Computed values

Formula	Space group	System	Functional	Remark	Ionization energy [eV]	experimental value
(100)-oriented titania-II surface	-	9.1 Å slab	DFT-PBEsol	-	7.79	TiO2 (anatase, I41/amd): ionisation energy 7.3 eV (valence band maximum relative to vacuum)
ScAlN2	P3m1	(11-20) surface, 10.0 Å film	DFT-PBE	-	4.25	-
trigonal GaTlSeTe	P3m1, No. 156	2D slab, 2-layer	PBE+D3(BJ)	doubtful	5.70	-
InSe	R3m	sheet, 3 layers	r2SCAN+D4	-	5.75	-
(110)-oriented B2 cesium bromide surface	-	12.0 Å slab	HSE06@PBE	-	6.05	CsBr (Pm-3m): ionisation energy 7.29 eV (photoelectric threshold)
(100)-oriented tetragonal SnSi2Ge3 surface	I-4m2, No. 119	film thickness: 4.1 Å, termination: H	DFT-PBEsol	-	4.67	-
LiBr	-	(001) film, about 14 Å thick, with Ag for the outermost Li	DFT-PBEsol	-	4.92	-
(10-10)-oriented wurtzite indium(III) phosphide surface	P6_3mc, No. 186	7.1 Å slab	DFT-r2SCAN	-	5.40	InP (F-43m): ionisation energy 5.7 eV (sum of gap and electron affinity)
(001)-oriented cubic rubidium fluoride surface	Fm-3m, No. 225	10.9 Å slab	DFT (LDA)	-	6.06	-
(010)-oriented orthorhombic InSc4N5 surface	Immm, No. 71	9.0 Å slab	DFT-PBEsol	-	3.94	-
rhombohedral ScSbSeTe2	R3m, No. 160	2D slab, 1L	DFT (LDA)	doubtful	4.52	-
(010)-oriented orthorhombic HgCd2STe2 surface	Imm2, No. 44	8.9 Å slab	DFT (LDA)	-	5.41	-
(010)-oriented orthorhombic Al2GaP3 surface	Imm2, No. 44	11.7 Å slab	DFT-PBE	-	5.55	-
MgIn2TiN4	P-6m2	(11-20) surface, 3.5 Å film	DFT-PBEsol	-	4.21	-
(11-20)-oriented B4 magnesia surface	-	6.6 Å slab	DFT-PBEsol	-	5.64	MgO (Fm-3m): ionisation energy 6.7 eV (MIES)
low quartz (silicon dioxide)	-	(0001) slab, 9.1 Å slab	revPBE	-	8.23	SiO2 (amorphous): ionisation energy 9.4 eV